clean Ru(0001), reaction AlCl3 → AlCl2* + Cl* at a full inhibitor layer of (dimethylamino)trimethylsilane (bound by SiMe3(NMe2) → SiC5H14N* + ½ H2; 1.9 per nm²), 1.57 nm² slab cell, gas phase at 10 Pa
functional: transition-state theory on r²SCAN+rVV10
remark: not checked against measurements; from a constrained structure, not a true saddle; the inhibitors move aside, over an unknown barrier; the top may be a constrained point on the way into the layer; with estimated vibrations
activation energy for reaction out of the adsorbed state from the Arrhenius equation at 250 °C: 1.61 eV
log10 of the pre-exponential factor for the reaction from the adsorbed state in s⁻¹ at 250 °C: 13.5
lg(k/s⁻¹) for the reaction starting from the adsorbed state, 250 °C: -2.0
log10 of the reverse rate constant in s⁻¹ at 250 °C: -9.3
log10 of the reactive uptake coefficient at 250 °C: -5.5

amorphous Si3N4 with surface densities of 4.3 NH2 and 4.3 NH per nm², reaction N-H* + MoOF4 → N-MoOF3* + HF at a full inhibitor layer of acetylacetone (enol) (bound by Hacac + NH2* → C5H7O2* + NH3; 3.4 per nm²), less one molecule per cell,, 1.16 nm² slab cell, gas phase at 10 Pa
functional: transition-state theory on HSE06-D3(BJ)//r²SCAN+rVV10
remark: not checked against measurements; its edge-sharing tetrahedra may be unusually reactive; one patch of a glass that a learned potential made; the slab has a lower form; with estimated vibrations
activation energy for reaction out of the adsorbed state from the Arrhenius equation at 400 °C: 1.82 eV
lg(k/s⁻¹) for the reaction starting from the adsorbed state, 400 °C: -0.4
log10 of the reactive uptake coefficient at 400 °C: -9.6

bare Mo(110), reaction MoO2Cl2 → MoO2Cl2* (between the inhibitors) at a full inhibitor layer of butanal (bound by butanal → C4H7O* + ½ H2; 5.9 per nm²), 1.54 nm² cell, gas at 10 Pa
functional: transition-state theory on optB88-vdW//r²SCAN+rVV10
remark: not checked against measurements; from a constrained structure, not a true saddle; the adsorbed precursor is ionized, so this holds only at about one per cell; the top may be a constrained point on the way into the layer; with estimated vibrations
activation energy for reaction out of the adsorbed state from the Arrhenius equation at 400 °C: 1.36 eV
lg(k/s⁻¹) for the reaction starting from the adsorbed state, 400 °C: 1.7

non-crystalline HfO2 with 6.7 surface OH groups per square nanometer, reaction Hf(NMe2)4 → HfC8H24N4(H)* (in which the surface's O-H bond parts, with what it took from the surface in brackets; Hf(NMe2)4 = tetrakis(dimethylamido)hafnium) at a full inhibitor layer of benzenethiol (bound by PhSH + OH* → C6H5S* + H2O; 4.2 per nm²), 1.19 nm² slab cell, gas phase at 10 Pa
functional: transition-state theory on HSE06-D3(BJ)//r²SCAN+rVV10
remark: not checked against measurements; an unconfirmed saddle; one patch of a glass that a learned potential made; other bonds change too; with estimated vibrations
activation energy for reaction out of the adsorbed state from the Arrhenius equation at 250 °C: 2.52 eV
lg(k/s⁻¹) for the reaction starting from the adsorbed state, 250 °C: -14.4
log₁₀ of the forward reaction rate per surface site (s⁻¹) at 250 °C, back reaction ignored: -22.5